Simulation summary

[LAK on r²SCAN geometries] a-InGaZnO4, O atom (bonded to 2 In and 2 Ga; 3.99 Å from the defect) at an O vacancy holding two H (charge +2; as one H on metal and a hydroxyl; the missing O was bonded to 2 In and 1 Zn; nearest metals In at 2.0 Å, In at 2.3 Å, Zn at 2.7 Å, Ga at 3.4 Å and Ga at 3.6 Å) (remark: such values missed their lab check; a learned potential made the glass; the structure isn't a minimum in HSE06): ¹⁷O NMR quadrupolar coupling parameter C_Q = -1.53 MHz